Simulation summary

Q: What does DFT (PBEsol) give for BaSr3BiSb (Imm2)?
A: The mean separation ⟨d⟩ between strontium and its 5 closest neighbors is 3.559 Å.

Task: estimate the rSCAN result for Ga2GeSiO7 (Cm) (remark: doubtful).
Answer: hole conductivity effective mass (directional harmonic mean) 2.118 m₀

Task: estimate the DFT (r2SCAN) result for a vanadium-on-molybdenum substitution (site 3 of 3) in TiMoN2 (C2/m) (1 in 8).
Answer: DOS near EF (about ±0.4 eV) 0.390 states/eV per atom

Q: What does PET-OMAD-S (machine-learned potential) give for the (0 0 1) face of Li2Pt3B (P4_332) (8.4 Å film)?
A: The specific surface energy is 1.66 J/m².